DFT results

| Crystal | Case | Method | Remark | Isotropic ⁹¹Zr hyperfine coupling a [MHz] |
|---|---|---|---|---|
| baddeleyite (O₂Zr) | titanium–oxygen defect pair (Ti_{Zr}–Oᵢ), charge -1, spin 1/2, about C1 symmetry, nucleus: Zr with 8 O at 2.07 to 2.35 Å, 2.13 Å from the atom with the most spin | hybrid DFT (HSE06) | this charge is never the stable one; the isotropic part is numerically unsure by about 3 MHz; the isotropic part lacks core polarization | 15.3 |